Simulation summary

formula, case, method, remark, result
"methylated amorphous SiO2 as a model for SiOCH, with 2.8 Si–CH3 nm⁻² and 1.4 OH nm⁻²", "reaction [C5H9O2]* + Ru(tmm)(CO)3 → [C5H9O2]Ru(tmm)(CO)2* + CO (Ru(tmm)(CO)3 = tricarbonyl(trimethylenemethane)ruthenium) at a full inhibitor layer of pivalic acid (bound by tBuCOOH + OH* → C5H9O2* + H2O; 0.7 per nm²), simulation cell cross-section 1.45 nm²", r2SCAN+rVV10, an unconfirmed saddle; one patch of a glass that a learned potential made; the slab may have a lower form, Bader charge on the reacting O atom in the transition state -1.22 e; Bader charge on the reacting Ru atom in the transition state 0.86 e; Bader charge on the reacting C atom in the transition state 1.18 e
amorphous Al2O3 with 7.2 OH per nm², "reaction O-H* + MoOCl4 → O-MoOCl3* + HCl, 1.11 nm² cell", r2SCAN+rVV10, one patch of a glass that a learned potential made; other bonds change too; the slab has a lower form, Bader charge on the reacting O atom in the transition state -1.19 e; Bader charge on the reacting H atom in the transition state 0.54 e; Bader charge on the reacting Mo atom in the transition state 2.52 e; Bader charge on the reacting Cl atom in the transition state -0.62 e